Computed values

formula	space group	case	theory	remark	result
hydroxylated (-111) surface of monoclinic ZrO2, with 4.5 bridging OH groups per nm²	-	bis(cyclopentadienyl)ruthenium adsorbed, in-plane cell area 1.33 nm²	rev-vdW-DF2//r2SCAN+rVV10	not checked against measurements	molecular adsorption energy (negative if bound) -0.71 eV
CH3NCH* dissociation into CH3N* and CH* on the Al/Co-terminated CoAl(110) surface	-	-	RPBE//rev-vdW-DF2	-	activation energy from the adsorbed reactant 1.15 eV
amorphous In-Ga-Zn oxide (In:Ga:Zn = 1:2:1)	-	In atom (neighbours O at 2.06, 2.07, 2.17 and 2.29 Å; H at 1.77 Å; nearest metal Ga at 3.07 Å; 1.77 Å from the defect) at an O vacancy holding two H (charge 0; as two H on metals; the missing O was bonded to 3 In; nearest metals In at 2.1 Å, In at 2.1 Å, In at 2.1 Å, Ga at 3.2 Å and Zn at 3.7 Å)	LAK ΔSCF on r2SCAN geometries	not checked against measurements; a learned potential made the glass	core-electron binding energy shift ΔCEBE of In 3d from the In mean in the defect-free film 0.12 eV
O dangling bond (backed by one Si) near the interface of SiO2 on Si(001) under 1.5% biaxial compression	-	5.4 angstroms inside the SiO2 (amorphous) from interface 1	TASK	one site in one model; shallow levels aren't counted; a nearby site is lower; a lower state of another sort isn't counted	stable defect charge state q from VBM to CBM of Si -1 e
a-InGaZnO (In:Ga:Zn = 2:1:2)	-	O atom (bonded to 2 In and 2 Zn at 1.92 to 2.20 Å), melt-quench model no. 1, without defects	DFT-r2SCAN	such values missed their lab check; a learned potential made the glass	C_Q(¹⁷O) 3.50 MHz; EFG asymmetry parameter η 0.15
interstitial Se inside the layer in free-standing monolayer 2H-WSe2	-	-	DFT-HSE06	the same atoms are lower as another defect; not checked against measurements	neutral defect formation energy relative to bulk Se 6.38 eV; neutral defect formation energy (W-rich) 7.35 eV; neutral defect formation energy (Se-rich) 6.38 eV
Ni2TaAl	Fm-3m	r2SCAN structure	DFT-HSE06	the lattice has imaginary phonons at 295 K in one or more functionals	ρ₀λ figure of merit in the constant-mean-free-path approximation 13.2 ×10⁻¹⁶ Ω m²
bare W(110)	-	reaction SiH3(NiPr2) → SiH2(NiPr2)* + H* (SiH3(NiPr2) = (diisopropylamino)silane), 1.13 nm² cell	optB88-vdW//r2SCAN+rVV10	not checked against measurements; other bonds change too	reaction energy before product desorption, relative to the separated reactants -3.32 eV
non-crystalline SiO2 with 4.1 surface OH groups per square nanometer	-	reaction [C4H10O3P]* + Ru(PhEt)(Et-chd) → [C4H10O3P]Ru(PhEt)* + Et-chd (Ru(PhEt)(Et-chd) = (1-ethyl-1,4-cyclohexadiene)(ethylbenzene)ruthenium) at a full inhibitor layer of butylphosphonic acid (bound by BuPO3H2 + OH* → PC4H10O3* + H2O; 3.4 per nm²), in-plane cell area 1.45 nm²	r2SCAN+rVV10	not checked against measurements; one patch of a glass that a learned potential made; the slab has a lower form	reaction energy to the fully separated products, referenced to the separated reactants 2.77 eV
an O vacancy holding one H in amorphous In-Ga oxide (In:Ga = 3:1)	-	mean over sites	DD-PBE0	a learned potential made the glass; not checked against measurements; leaves out sites that trap nothing, so probably too deep for the whole film; some of its traps are shallow in r2SCAN, and may ionise in a larger cell	E_CBM - E(1+/1-) -0.64 eV; E_CBM − ε(+1/-1), with any energy-lowering hop made in each charge state -0.88 eV
clean Mo(110)	-	MoCl5 adsorbed on a full inhibitor layer of 1,2,4-triazole (bound by triazole → C2H3N3*; 2.6 per nm²), 1.54 nm² slab cell, gas phase at 10 Pa	transition-state theory on rev-vdW-DF2//r2SCAN+rVV10	not checked against measurements; with estimated vibrations	log10 of the equilibrium site occupancy (fraction of sites) by the intact molecule at 400 °C, neglecting reactions -0.1
reaction CpH* → (Cp)* + H* on Ni-terminated δ-Ni2Si(100) (axes b < a < c)	-	-	harmonic transition-state theory on RPBE//rev-vdW-DF2	-	200 °C forward rate constant, log10(k/s⁻¹) 2.4; 300 °C forward rate constant, log10(k/s⁻¹) 4.4; 400 °C forward rate constant, log10(k/s⁻¹) 5.7; log10 k_b (s⁻¹ per site, unit coverages) at 300 °C 6.1; log10 γ at 300 °C, γ = reaction probability per gas-surface collision -5.4
the gas-phase reaction B(NEtMe)3 → B(NEtMe)2 + NEtMe	-	-	CCSD(T)//PBE0-D3(BJ)	not checked against measurements	bond dissociation enthalpy, ΔH_298 454.7 kJ mol⁻¹
HfO4Zr	#7	O self-interstitial next to an O self-interstitial, polar orthorhombic phase, Hf and Zr in alternate (001) planes, charge -1, spin 1/2, about C1 symmetry, nucleus: Hf with 7 O at 2.06 to 2.24 Å, 2.06 Å from the atom with the most spin	DFT-HSE06	this charge is never the stable one; the isotropic part lacks core polarization	¹⁷⁷Hf Fermi contact hyperfine interaction -12.2 MHz; dipolar ¹⁷⁷Hf hyperfine coupling constant T (A∥ = a_iso + 2T) -0.45 MHz
(2×1)-reconstructed Si(100) carrying one Br on every dimer atom	-	etch step (*Si)2(*SiBr)SiBr + Br2(g) → (*Si)(*SiBr)SiBr2 + *SiBr (Br2 breaking the Si-Si back bond), 1.18 nm² slab cell	RPBE//r2SCAN+rVV10	not checked against measurements	E_ads of the reactant prior to reaction (more negative = stronger binding) 0.14 eV; product energy with respect to the separated reactants 1.65 eV
CoSi	P213	interstitial Si, having pushed one Co off its site	RPBE + defect scattering theory	not checked against measurements; only the initial slope, as a whole at.% may add far less; may not be converged with the cell's size; less reliable, as a host atom has left its site	residual resistivity per atomic percent in the dilute limit 1470 μΩ cm per at.%
a-InGaZnO (In:Ga:Zn = 2:3:1)	-	Zn atom (bonded to 4 O at 1.93 to 2.05 Å), melt-quench model no. 2, without defects	r2SCAN with semicore states	such values missed their lab check; a learned potential made the glass	⁶⁷Zn NQCC (C_Q) 23.2 MHz
InGaZnO4 (space group R3m) doped with 3.1×10²¹ cm⁻³ Si on 25% of the Ga sites	-	Ga and Zn ordered into separate layers, periodic impurities in the neutral charge state, lattice vectors from r2SCAN before doping, SOC off	TASK on r2SCAN geometries	not checked against measurements	doped-to-undoped band velocity ratio at the Fermi surface, corrected for supercell band folding 0.94; unfolded spectral weight at the Fermi wave vector k_F 89 %; site-projected band weight on Si (Fermi surface) 2.8 %; fraction of the band on the replaced host atom prior to doping, at the Fermi surface 4.8 %
gas-phase formation of AlClF2 and Al(CH3)2F from AlF3 and Al(CH3)2Cl via ligand exchange	-	-	ωB97M-V//ωB97X-D3(BJ)	not checked against measurements	Δ_rH(298 K) -0.8 kJ mol⁻¹; Gibbs free energy of reaction at 100 °C and 1 bar -5.5 kJ mol⁻¹; Gibbs free energy of reaction at 200 °C and 1 bar -6.8 kJ mol⁻¹; Gibbs free energy of reaction at 300 °C and 1 bar -8.1 kJ mol⁻¹; Gibbs free energy of reaction at 400 °C and 1 bar -9.4 kJ mol⁻¹
the reaction CH3C(O)NCH2* → CH3C(O)NCH* + H* on Ni(111)	-	-	harmonic transition-state theory on RPBE//rev-vdW-DF2	-	200 °C forward rate constant, log10(k/s⁻¹) 6.1; 300 °C forward rate constant, log10(k/s⁻¹) 7.3; 400 °C forward rate constant, log10(k/s⁻¹) 8.2; log10 k_b (s⁻¹ per site, unit coverages) at 300 °C 7.8; log10 γ at 300 °C, γ = reaction probability per gas-surface collision -4.6
clean NiSi(010) (Pnma setting, b the shortest axis)	-	O atom (bonded to 2 O) of intact adsorbed O3, surface coverage 0.89 nm⁻²	PBEsol ΔSCF on r2SCAN+rVV10 geometries	its lab check passed, but had no case like this; the thin slab distorts; the surface is metastable, as it has a lower form; at best metastable, as a reacted form is lower	oxygen 1s electron binding energy below the Fermi level after calibration against a single experimental peak 532.74 eV
GaN:Cd (P6₃mc) with [Cd] = 9.2×10²⁰ cm⁻³ (2.08% of Ga sites)	-	neutral dopants on a regular lattice, r2SCAN cell of the dopant-free crystal, SOC off	LAK on r2SCAN geometries	the same calculation in HSE06 missed its lab check	increase in the optical gap ΔE_g,opt (undoped host, rigid bands, equal hole density) 0.227 eV; plasma effective mass of holes (undoped host, rigid bands, same carrier density) 1.47 mₑ; rigid-band unscreened plasma energy of the pristine host at equal hole density 0.927 eV
Ca2Sn6Zn3	#63	relaxed using the r2SCAN functional, c the shortest axis and b the longest	r2SCAN + Boltzmann transport with a constant relaxation time	this method missed its lab check on Hall coefficients for a constant mean free path; the mean Hall coefficient's sign depends on the scattering that is assumed	ordinary low-field Hall coefficient R_H for B ∥ a at 295 K (negative for electrons) 14.6 ×10⁻¹⁰ m³/C; ordinary low-field Hall coefficient R_H for B ∥ b at 295 K (negative for electrons) -3.30 ×10⁻¹⁰ m³/C; weak-field ordinary Hall constant at 295 K for a c-axis field (positive if hole-like) 10.2 ×10⁻¹⁰ m³/C; direction-averaged ordinary low-field Hall coefficient R_H at 295 K (negative for electrons) 7.17 ×10⁻¹⁰ m³/C
beta-N4Si3	-	N vacancy, N site with 3 Si ligands, mean bond length 1.74 Å, net spin moment 1 μB when the charge is -2 and 0 μB when it is -3	DFT-r2SCAN	a lower electronic state was found; such values missed their lab check	full width at half maximum of the emission band at 0 K for hole capture at charge -3 0.62 eV